Simulation summary

| formula | symmetry | case | method | electronic DOS in a window of about ±0.2 eV centered on the Fermi energy [states/eV per atom] |
|---|---|---|---|---|
| titanium monosilicide | Cmmm | (010) surface, 8.3-Å-thick slab | GGA-PBEsol | 0.851 |